Simulation summary

At the DFT-HSE06 level, Pb2HgCl6 (space group I4/mmm) shows a calculated band-gap energy of 1.73 eV.

According to PBE+D3(BJ), MoSnSe₂Te₂ (space group P3m1) has an average volume per atom of 24.7 Å3/atom.

According to WC, MnAuP (space group P-62m) has a density of states N(E) averaged over approximately E_F ± 0.2 eV of 0.753 states/eV per atom, a degree of spin polarisation around E_F of -32.24 % and a maximum local spin moment of 3.289 Bohr magnetons.

At the GLLB-SC level, Hf₂CdMgO₆ (space group R3) (+3.38% shear strain between [0001] and [11-20]) shows a calculated band-gap energy of 6.23 eV.

According to HSE06@PBE, GeSi₃O₈ (space group Immm) (+1.5% biaxial strain in the (001) plane) has a calculated band-gap energy of 5.53 eV.

According to revPBE, ZnMgO₂ (space group Cmmm) (started as Cmmm (form 1)) (remark: doubtful: it includes the strain energy of another functional's geometry) has an E_form of -1.89 eV/atom.

As measured, MnAl (τ, P4/mmm) has an ordered moment of 1.94 μB (for Mn). At the DFT-r2SCAN level, tau-MnAl (space group P4/mmm) shows a density of states N(E) averaged over approximately E_F ± 0.2 eV of 0.513 states/eV per atom, a ⟨v_F⟩ of 4.896 10⁵ m/s, a degree of spin polarisation around E_F of -47.54 % and a maximum local spin moment of 2.739 Bohr magnetons.

At the PET-OMat-S (machine-learned potential) level, AlMg (space group R-3m) (+0.5% uniaxial strain along [1-100]) shows an average volume per atom of 19.5 Å3/atom.

According to DFT (LDA), GeBi₂Sb₂Te₇ (space group P3m1) (+1.5% biaxial strain in the (0001) plane, other dimensions held) (remark: doubtful: the gap is so narrow that the bands may be inverted) has a conduction-band effective mass of 0.11 m_0.

According to DFT-PBEsol, MgCaTe₂Se₈ (space group I-4) (on the lattice of CaMgW2Se8) has a density of states N(E) averaged over approximately E_F ± 0.4 eV of 0.480 states/eV per atom.

At the HSE03 level, LuScSi2O7 (space group C2) shows a calculated direct band gap of 6.440 eV.

At the DFT-r2SCAN level, AlB₂As₃ (space group P-6m2) (at 4 GPa) shows a density of states N(E) averaged over approximately E_F ± 0.4 eV of 0.245 states/eV per atom.

According to optB88-vdW, AlInPSb (space group Pmm2) (+1.5% uniaxial strain along [100]) has an average volume per atom of 28.6 Å3/atom.

At the vdW-DF2 level, Ge3Sn3Si2 (space group Cm) (at 4.5 GPa) shows a density of states at the Fermi level of 0.040 states/eV per atom.

At the PBE0 level, Si2TeS3 (space group C2) shows a calculated direct band gap of 3.699 eV.

According to MACE-MPA-0 (machine-learned potential), Ti3MoAl8 (space group Amm2) (-1.5% uniaxial strain along [100]) has an average volume per atom of 15.5 Å3/atom.

At the MS2 level, TiS₂ (titanium(IV) sulfide) (space group P-3m1) shows a density of states N(E) averaged over approximately E_F ± 0.2 eV of 0.085 states/eV per atom.

According to HSE06@PBE, NbTaNa₂O₆ (space group R-3) has a calculated band-gap energy of 4.11 eV.

According to DFT-PBE, PbYPS (space group P4/mmm) (+2.4% biaxial strain in the (001) plane, other dimensions held) has a lowest optical phonon frequency at Γ (imaginary shown as negative) of 54.49 cm⁻¹.

According to DFT-r2SCAN, rock-salt rubidium bromide (at 4 GPa) has a conduction-band effective mass of 0.35 m_0.

At the DFT-PBEsol level, BiHgCs₂Cl₆ (space group P4/mmm) shows an average volume per atom of 33.2 Å3/atom.

At the RPBE level, AlIn₃P₄ (space group I2₁2₁2₁) shows an E_form of -0.33 eV/atom.

According to DFT-HSE06, a two-dimensional (2D) nanosheet of Ge₄P₂BrCl (+6% uniaxial strain in its plane, at right angles to a shortest lattice vector) (remark: doubtful) has a valence band maximum below the vacuum level of 5.72 eV.

According to MACE-MPA-0 (machine-learned potential), InScO₃ (space group Pm-3m) has an isotropic shear modulus μ (Hill approximation) of 48.43 GPa, a polycrystalline Young's modulus (Hill) of 128.2 GPa, a C11 of 254.6 GPa, a C12 of 53.99 GPa, a C44 of 28.34 GPa and a Poisson's ratio ν_H in the Hill approximation of 0.323.

At the RPBE level, MnCdTe₂ (space group Cm) shows a net spin moment of 0.00 Bohr magnetons per atom.

At the DFT-HSE06 level, a two-dimensional (2D) nanosheet of Bi₂SnTe₄ shows a valence band maximum below the vacuum level of 5.36 eV.

At the DFT-r2SCAN level, HgCdMgSe₃ (space group P3m1) shows an a-axis lattice constant of 4.312 angstrom, a cell parameter along the c axis of 10.51 angstrom, a density ρ of 5.635 g/cm3 and a mean nearest-neighbour (NN) spacing of 2.620 angstrom.

According to PBE+U, V₅LaO₁₂ (space group R-3m) has an average volume per atom of 13.0 Å3/atom.

At the PBE0@PBE level, Mg2CdSnO4 (space group P4mm) shows a calculated direct band gap of 2.847 eV.

At the DFT-PBEsol level, SiGe (space group P6₃/mmc) shows a density ρ of 4.727 g/cm3, a mean nearest-neighbour (NN) spacing of 2.606 angstrom, an a-axis lattice constant of 3.723 angstrom, a cell parameter along the c axis of 5.895 angstrom and a closest interatomic contact involving silicon of 2.606 angstrom.

At the GFN1-xTB (tight binding) level, Mo₄Se₄TeS₃ (space group Cm) (+3% uniaxial strain along [100]) shows a conduction-band effective mass of 0.94 m_0.

At the DFT-PBEsol level, KMoIn2F6 (space group Fm-3m) shows a maximum local spin moment of 2.484 Bohr magnetons.